Q: What does r2SCAN-L give for YCoAl5 (P4/mmm)?
A: The electronic DOS in a window of about ±0.2 eV centered on the Fermi energy is 0.277 states/eV per atom.

Q: What does HSE06 give for NbV5 (C2/m)?
A: The electronic DOS in a window of about ±0.4 eV centered on the Fermi energy is 1.135 states/eV per atom.

Task: estimate the PET-MAD-S 1.6 (machine-learned potential) result for Zr3AlC (Pm-3m).
Answer: mean atomic volume 18.5 Å³ per atom

Q: What does PET-OMat-S (machine-learned potential) give for ordered Sc2P0.5As0.5Bi (P2/m)?
A: The polycrystalline shear modulus in the Voigt-Reuss-Hill approximation is 29.49 GPa, the Young's modulus (Voigt–Reuss–Hill average) is 77.70 GPa, the Γ-point frequency of the computational cell's topmost phonon branch is 289.5 cm^-1, the Voigt-Reuss-Hill Poisson ratio ν_VRH is 0.318, the speed of sound (longitudinal, polycrystalline) is 4.187 km/s and the transverse sound velocity vt of the polycrystalline aggregate is 2.164 km/s.

Q: What does r²SCAN give for Ga2AlN2As (P3m1)?
A: The lattice parameter a is 3.405 Å, the lattice parameter c is 17.10 Å, the crystallographic density Dx is 5.211 g/cc, the average nearest-neighbour interatomic distance is 2.020 Å, the distance from gallium to the closest atom in its first coordination shell is 1.953 Å and the distance from gallium to the furthest atom in its first coordination sphere is 2.039 Å.

Q: What does PBEsol give for Mg2Zn5STe6 (R3m)?
A: The hole eff. mass (directional harmonic avg.) is 0.240 m₀, the polycrystalline shear modulus in the Voigt-Reuss-Hill approximation is 18.11 GPa, the Young's modulus (Voigt–Reuss–Hill average) is 48.15 GPa, the stiffness matrix element C11 is 75.33 GPa and the stiffness matrix element C12 is 33.22 GPa.

Q: What does HSE06 give for Sc3RuGa2Al3 (P-62m)?
A: The electronic DOS in a window of about ±0.2 eV centered on the Fermi energy is 0.371 states/eV per atom.

Task: estimate the r²SCAN result for MoAlB MAB phase.
Answer: electronic DOS in a window of about ±0.2 eV centered on the Fermi energy 0.215 states/eV per atom, orientationally averaged unscreened plasma frequency 3.140 eV and ρ × λ (directional average) 23.60 10⁻¹⁶ Ω m²

Task: estimate the r²SCAN result for NaCrTiS4 (Cm).
Answer: highest spin magnetic moment among all atomic sites 2.817 μ_B

Q: What does PBEsol give for MnAlSi (I4/mmm)?
A: The electronic DOS in a window of about ±0.2 eV centered on the Fermi energy is 0.802 states/eV per atom, the stiffness matrix element C11 is 254.1 GPa, the stiffness matrix element C12 is 98.15 GPa, the stiffness matrix element C13 is 92.77 GPa, the stiffness matrix element C33 is 237.2 GPa and the stiffness matrix element C44 is -15.05 GPa.

Task: estimate the DD-r2SCANH result for ScMg3AlO6 (R3m).
Answer: calculated electronic band gap 7.17 eV

Q: What does PET-OMat-S (machine-learned potential) give for VW2MoSi8 (P4/mmm) (remark: without LO-TO splitting)?
A: The highest phonon wavenumber at q = 0 (without LO–TO splitting) is 421 cm^-1.